1. copper (110) (clean starting surface, added chlorine coverage 8.4 nm⁻²), recoil ejection of Cl from the surface, kick along the outward normal to the Cl atom, which has 2 Cl-Cu bonds to the surface and is outermost, 0.72 nm² cell at 0 K: r²SCAN molecular dynamics (remark: not checked against measurements) outward kinetic energy left to the Cl once it has escaped (estimated after a recoil of 4.011 eV) 0.15 eV, outward kinetic energy left to the Cl once it has escaped (estimated after a recoil of 5.199 eV) 1.45 eV
2. tungsten (110) (clean starting surface, added chlorine coverage 1.2 nm⁻²), recoil ejection of Cl from the surface, kick along the outward normal to the Cl atom, which has 3 Cl-W bonds to the surface and is outermost, 0.85 nm² cell at 0 K: r²SCAN molecular dynamics (remark: not checked against measurements) outward kinetic energy left to the Cl once it has escaped (estimated after a recoil of 4.43 eV) 0.12 eV, outward kinetic energy left to the Cl once it has escaped (estimated after a recoil of 6.26 eV) 1.97 eV
3. (100) face of silicon, 2×1 reconstructed and covered with one hydrogen per dimer atom, after 0.8 hydrogen atoms per square nanometer are swapped for chlorine, recoil ejection of Cl from the surface, kick along the outward normal to the Cl atom, which has 1 Cl-Si bond to the surface and is outermost, 1.18 nm² cell at 0 K: r²SCAN molecular dynamics (remark: not checked against measurements) outward kinetic energy left to the Cl once it has escaped (estimated after a recoil of 5.013 eV) 0.13 eV, outward kinetic energy left to the Cl once it has escaped (estimated after a recoil of 6.093 eV) 1.44 eV